| crystal | symmetry | system | functional | result |
|---|---|---|---|---|
| Ca2SrTe3 | P-3m1 | - | PET-OMat-S (machine-learned potential) | G_VRH 21.81 GPa; E_Hill 54.19 GPa; C11 61.94 GPa; C12 18.70 GPa; C13 24.02 GPa; C33 57.99 GPa |
| Ti4ReCo | Cmmm | - | MACE-MPA-0 (machine-learned potential) | G_VRH 59.51 GPa; E_Hill 158.3 GPa; Voigt-Reuss-Hill Poisson ratio ν_VRH 0.330; isotropic aggregate VP 5.415 km s⁻¹; vt (polycrystal) 2.726 km s⁻¹; θD^el 368.3 K |
| Rh7Zn | Fm-3m | - | GFN1-xTB (tight binding) | G_VRH 87.48 GPa; E_Hill 224.5 GPa; C11 254.1 GPa; C12 131.4 GPa; C44 111.0 GPa; Voigt-Reuss-Hill Poisson ratio ν_VRH 0.283 |
| As5GaIn4 | I-4 | keeping the In4GaP5 lattice | PET-OMat-S (machine-learned potential) | G_VRH 24.61 GPa; E_Hill 67.41 GPa; C11 113.0 GPa; C12 69.58 GPa; C13 76.11 GPa; C33 105.4 GPa |